Computed values

CO adsorbed on Si-terminated TiSi2(111) (Strukturbericht C54) | rev-vdW-DF2 | d_min(C–Ti), adsorbate C to surface Ti: 2.06 Å | length of the C–O bond in the adsorbed state: 1.16 Å
MgCp2 adsorbed on bare TiN(100), coverage 0.86 per nm², intact | r²SCAN+rVV10 (remark: the program warned about an electronic state) | d_min(C_ads-Ti_surf): 2.96 Å | largest change in magnesium-carbon bond length on adsorption: 0.016 Å
C2H4* on rutile TiO2(110) chlorinated with 2.6 on-top and 2.6 bridging Cl per nm², coverage 0.87 × 10¹⁴ cm⁻², molecular state | r²SCAN+rVV10 | d_min(C_ads-Ti_surf): 2.96 Å | largest C-C bond length change, adsorbed minus free molecule: 0.007 Å | largest change in carbon-hydrogen bond length on adsorption: 0.004 Å
CO/γ-TiAl(110) (Al-terminated) | rev-vdW-DF2 | d_min(C–Ti), adsorbate C to surface Ti: 1.96 Å | d_min(C–Al), adsorbate C to surface Al: 2.16 Å | d_min(O–Al), adsorbate O to surface Al: 1.90 Å | length of the C–O bond in the adsorbed state: 1.33 Å
Ti(C6H6)2 adsorbed on Si-terminated TiSi(210) (axes b < c < a) | rev-vdW-DF2 | d_min(C–Ti), adsorbate C to surface Ti: 2.47 Å | length of the longest Ti-C bond within the adsorbed species: 2.28 Å | length of the longest C-C bond within the adsorbed species: 1.45 Å